Task: estimate the r²SCAN result for MgHgZn2Te4 (P3m1) (-3% biaxial strain in the (0001) plane) (remark: without LO-TO splitting).
Answer: highest phonon wavenumber at q = 0 (without LO–TO splitting) 289 cm⁻¹